Calculated properties

Task: estimate the HSE06@PBE result for InGaAl2O6 (R3) (at 4 GPa).
Answer: theoretical bandgap energy 4.8 eV

Task: estimate the GGA-PBE result for InGa3O6 (Cm) (+1.5% biaxial strain in the (001) plane, other dimensions held).
Answer: mean nearest-neighbour (NN) spacing 1.921 Å, shortest Ga–neighbor distance in the first coordination shell 1.849 Å and longest Ga–X distance (X = first-shell neighbor) 2.173 Å

Q: What does PET-OMat-S (machine-learned potential) give for Cd5Al3 (Amm2) (-1.5% biaxial strain in the (001) plane, other dimensions held)?
A: The strain energy per atom is 4.180 meV/atom and the ⟨σ_∥⟩ (tension positive) is -2.188 GPa.

Task: estimate the SevenNet-0 (machine-learned potential) result for LaBiFe2O6 (R3).
Answer: K_0 99 GPa